Computed values

With r2SCAN+rVV10, we obtain for the etch step Br2(g) → Br (on a further Ge) + Br (on a further Ge), with the surface's Ge-Ge and Ge-Ge parted, and Ge-F formed, and Ge-F parted (the first reaction of Br2 near the Ge-Ge back bond of (*Ge)GeF3; once the site has reacted with 2 F2) on Ge(111) terminated with one F per outermost Ge atom (1.25 nm² slab cell) (remark: an adsorbed atom starts beneath the surface) a Br-Br interatomic distance at the saddle point, a bond the reaction breaks of 2.63 angstrom and a lower bound for the TS imaginary mode (magnitude) of 77 1/cm.